Q: What does DLPNO-CCSD(T)/CBS//B3LYP-D4 plus ωB97M-V/SMD solvation give for Ga–As bond oxidation in Ga(OH)2(H2O)-AsH2 (GaAs cluster model) by aqueous H2O2 (reactants plus 3 explicit H2O, etchant conc. 1 M, multistep oxidative route) (remark: this method missed its lab check; B3LYP-D4 and ωB97M-V disagree, so the saddle may be misplaced; the metal has fewer neighbors than in many solids, so may react far more easily than its film; the metal may hold too few waters; ωB97M-V's barriers on metals are below measured ones)?
A: The Gibbs energy barrier at 25 °C (largest rise from the reactants or any minimum reached first) is 107.8 kJ/mol and the log10 of the Eyring rate per bond in s⁻¹ (25 °C, 1 mol/L of etchant) is -6.1.

Task: estimate the DFT-HSE06 result for a defect pair of a tin-on-hafnium substitution and a tungsten-on-hafnium substitution in monoclinic hafnium oxide (charge +1, spin 1/2, about C1 symmetry, nucleus: O with 1 W at 1.93 Å and 2 Hf at 2.17 Å, 1.93 Å from the atom with the most spin).
Answer: principal ¹⁷O hyperfine value (smallest in size) 7.16 MHz, principal ¹⁷O hyperfine value (middle in size) -8.69 MHz, principal ¹⁷O hyperfine value (largest in size) 12.1 MHz and core-polarization part of the isotropic ¹⁷O hyperfine coupling 1.17 MHz

Task: estimate the r2SCAN+rVV10 result for planar-constrained hexagonal h-AlN with 16.7% of the cations replaced by Zn and 16.7% by Zr (in-plane lattice fixed to that of wurtzite (0001) at -1% biaxial strain, one Al32Zn8Zr8N48 special quasirandom structure) (remark: not checked against measurements).
Answer: lattice constant a 3.188 Å and lattice constant c 4.713 Å

Q: What does DFT-r2SCAN give for a Ga atom (bonded to 4 O; 3.81 Å from the defect) at interstitial H (charge +1; as a hydroxyl; nearest metals In at 2.7 Å, In at 2.8 Å, Zn at 2.9 Å, Zn at 2.9 Å and Ga at 3.1 Å) in amorphous In-Ga-Zn oxide (In:Ga:Zn = 1:1:2) (remark: not checked against measurements; a learned potential made the glass; without the cell's charged background, about 0.2 eV higher per unit of positive charge; with the core hole its sign may differ)?
A: The initial-state Ga 1s binding-energy shift (relative to its element's mean in the defect-free film) is 0.06 eV and the initial-state Ga 1s binding-energy shift (relative to the same atom without the defect) is -0.07 eV.